r2SCAN+rVV10 gives the etch step F2(g) → 2 F (together on its neighbour Si), with the surface's Ge-Si and Si-H parted (the first reaction of F2 near the Ge-Si dimer bond of (*Si)2(*SiH)GeH) on Si0.5Ge0.5(100)-(2×1) with one H per dimer atom (Ge site, starting bonds (Å): H 1.54, Si 2.40, Si 2.41, Si 2.44, cell 1.22 nm²) (remark: this method missed its lab check on barriers; another bond may react more easily; no saddle was found; one random arrangement of the alloy) an activation barrier (from the start of the path) of 0.00 eV. HSE06-D3(BJ)//r2SCAN+rVV10 predicts that the reaction H2O(g) → OH* + H* (dissociative adsorption) at the two atoms of the upper terrace's last dimer (bare Si and bare Si) on otherwise H-covered Si(001)-2×1 with rebonded SB steps (4.73 nm² cell) (remark: r2SCAN+rVV10 missed its lab check on barriers) has an activation barrier (from the adsorbed state) of 0.22 eV, a transition-state energy (relative to the separated reactants) of -0.40 eV and a reverse barrier of 2.16 eV. HSE06-D3(BJ)//r2SCAN+rVV10 gives the reaction RuO4 → RuO3* + O* (opening one of the surface's Si-O bonds) on amorphous SiO2 dried to 1.4 free OH per nm², with strained Si atoms exposed (supercell area of 1.45 nm²) (remark: r2SCAN+rVV10 missed its lab check on barriers; a higher saddle may lie on the way; an unconfirmed saddle; one patch of a glass that a learned potential made; the slab has a lower form) an activation barrier (from the adsorbed state) of 0.49 eV and a transition-state energy (relative to the separated reactants) of -0.24 eV. RPBE//r2SCAN+rVV10 gives the reaction AsH2C(CH3)3(g) → AsHC(CH3)3* + H* (dissociative adsorption) at the two atoms of one dimer (bare Ge and bare Ge) on otherwise H-covered Ge(001)-2×1 (2.56 nm² cell) (remark: r2SCAN+rVV10 missed its lab check on barriers) an activation barrier (from the adsorbed state) of 0.53 eV, a transition-state energy (relative to the separated reactants) of 0.33 eV and a reverse barrier of 1.17 eV.